Computed values

crystal; space group; functional; mixing energy relative to AlAs and GaAs in the Fm3̄m structure [meV atom⁻¹]
AlGa3As4; Pm-3m; PBE; 5.526